Calculated properties

DD-PBE0 on HSE06 geometries run on gallium mononitride (GaN), missing nitrogen atom adjacent to manganese replacing gallium, charge +2, spin 3/2, about Cs symmetry, nucleus: N with 1 Mn at 1.91 Å and 3 Ga at 1.98 to 1.99 Å, 1.91 Å from the atom with the most spin (remark: may be spin-contaminated) finished: isotropic ¹⁴N hyperfine coupling a = -4.54 MHz, axial ¹⁴N hyperfine coupling b (A∥ = a + 2b) = -2.12 MHz, quadrupole coupling eQVzz/h of ¹⁴N = 1.01 MHz, net spin on the atom (in its Voronoi cell) = -0.064 electrons
PBEsol on HSE06 geometries run on wurtzite AlN [P63mc], Sc on Al's site next to a vacancy of Al, charge -2, spin 1/2, about C1 symmetry, nucleus: N with 4 Al at 1.88 to 1.90 Å, 2.89 Å from the atom with the most spin finished: isotropic ¹⁴N hyperfine coupling a = 2.66 MHz, axial ¹⁴N hyperfine coupling b (A∥ = a + 2b) = 1.90 MHz, quadrupole coupling eQVzz/h of ¹⁴N = 0.03 MHz, net spin on the atom (in its Voronoi cell) = 0.035 electrons
PBEsol on HSE06 geometries run on boron nitride (BN) [F-43m], missing nitrogen atom adjacent to beryllium replacing boron, charge +1, spin 1/2, about C3v symmetry, nucleus: N with 4 B at 1.49 to 1.61 Å, 1.49 Å from the atom with the most spin, mean of 3 alike finished: isotropic ¹⁴N hyperfine coupling a = -0.53 MHz, axial ¹⁴N hyperfine coupling b (A∥ = a + 2b) = 1.18 MHz, quadrupole coupling eQVzz/h of ¹⁴N = -0.47 MHz, net spin on the atom (in its Voronoi cell) = 0.018 electrons